DFT results

With PBEsol, we obtain for V3Cr5 [Cmmm] a lattice parameter along the a axis of 5.724 angstrom, a b of 8.087 angstrom, a c-axis length of 4.041 angstrom, a ρ_calc of 7.329 g/cm³ and a mean nearest-neighbour (NN) spacing of 2.470 angstrom. Calculations on MgV2Se4 [C2/m] with HSE06 yield a calculated band gap of 0.00 eV.